Computed values

## Ag$_{2}$CdGeSe$_{4}$ (I$\bar{4}$, No. 82)
r2SCAN+rVV10 results
hole mass in the heaviest direction: 0.91 mₑ
holes' distance to the next band at their edge: 0.11 eV
electrons' least distance to the next band, among the states near their edge: 2.04 eV
holes' least distance to the next band, among the states near their edge: 0.05 eV
mean mass of the heavier carrier: 0.85 mₑ